DFT results

* Cr3Te4 (space group C2/m): r2SCAN+rVV10 mean on site force constant (Cr) 104 N/m, mean on site force constant (Te) 100 N/m
* orthorhombic Cu2SiSeS2 (space group Imm2), T = 600 K: r2SCAN frequency below which heat is carried (50%) 34 cm-1, frequency below which heat is carried (90%) 115 cm-1